Calculated properties

Crystal, Symmetry, Case, Theory, Remark, DOS within ~0.4 eV of EF [states/eV per atom]
AuCu5Sn6, C2/m, -, PBEsol, -, 0.340
orthorhombic Nb₃ZrO₈, Cmmm, +3.6% biaxial strain parallel to (010), PW91, "doubtful: the average over energy may be far from the value at the Fermi level itself, and can even change the other way", 0.822
Ta6AsP5, P-62m, -, PBEsol, -, 0.337
Ba3SrZr2Nb2O12, I4mm, -0.5% uniaxial strain along [001], r2SCAN, -, 0.199